DFT results

Zn2TeSe in I-42d, tetragonal by the study of doping limits (r2SCAN, against HSE06's band edges) → n-type doping limit below the conduction-band bottom 0.10 eV, p-type doping limit above the valence-band top -0.44 eV
TiTa3B4 (001) surface in Pmm2, orthorhombic by DFT-r2SCAN → surface energy 3.38 J/m²